Simulation summary

Q: What does r2SCAN give for Sn2BaBrF5 in P4/nmm?
A: The number of electrons in occupied 5p states per Ba atom is 5.9, the Ba 5p-band center vs. VBM (occupied states) is -11.71 eV, the number of electrons in occupied 5s states per Sn atom is 1.8, the Sn 5s-band center vs. VBM (occupied states) is -4.00 eV, the number of electrons in occupied 5p states per Sn atom is 0.9 and the Sn 5p-band center vs. VBM (occupied states) is -4.08 eV.

Task: estimate the r2SCAN result for Hf2ZrNi4Bi4 in I-42m.
Answer: number of electrons in occupied 5d states per Hf atom 3.1, Hf 5d-band center vs. VBM (occupied states) -2.41 eV, number of electrons in occupied 4d states per Zr atom 3.1, Zr 4d-band center vs. VBM (occupied states) -2.09 eV, number of electrons in occupied 3d states per Ni atom 8.9 and Ni 3d-band center vs. VBM (occupied states) -1.95 eV

Task: estimate the r2SCAN result for Ga2MgSr6 in Immm.
Answer: number of electrons in occupied 4s states per Ga atom 1.6, Ga 4s-band center vs. EF (occupied states) -5.57 eV, number of electrons in occupied 4p states per Ga atom 3.4 and Ga 4p-band center vs. EF (occupied states) -1.00 eV

Q: What does r2SCAN give for Sr2Zn12Al5 in R-3m?
A: The number of electrons in occupied 3d states per Zn atom is 10, the Zn 3d-band center vs. EF (occupied states) is -7.96 eV, the number of electrons in occupied 3p states per Al atom is 3.0 and the Al 3p-band center vs. EF (occupied states) is -4.26 eV.

Q: What does r2SCAN+U give for CoB2S4O16 in P21/c?
A: The number of electrons in occupied 2p states per O atom is 4.8 and the O 2p-band center vs. VBM (occupied states) is -3.66 eV.

Task: estimate the r2SCAN+U result for VScY2O6 in R3.
Answer: number of electrons in occupied 4d states per Y atom 1.2, Y 4d-band center vs. VBM (occupied states) -4.35 eV, number of electrons in occupied 3d states per Sc atom 1.2, Sc 3d-band center vs. VBM (occupied states) -4.31 eV, number of electrons in occupied 3d states per V atom 3.1 and V 3d-band center vs. VBM (occupied states) -2.22 eV

Q: What does r2SCAN give for NbNaS6 in Cc?
A: The number of electrons in occupied 4d states per Nb atom is 3.9, the number of electrons in occupied 3p states per S atom is 4.3 and the S 3p-band center vs. VBM (occupied states) is -3.41 eV.

Q: What does r2SCAN+rVV10 give for C8H6MoO3 in P21/c?
A: The number of electrons in occupied 4d states per Mo atom is 5.1, the Mo 4d-band center vs. VBM (occupied states) is -2.14 eV, the number of electrons in occupied 1s states per H atom is 0.7, the H 1s-band center vs. VBM (occupied states) is -5.74 eV, the number of electrons in occupied 2p states per C atom is 2.6 and the C 2p-band center vs. VBM (occupied states) is -4.91 eV.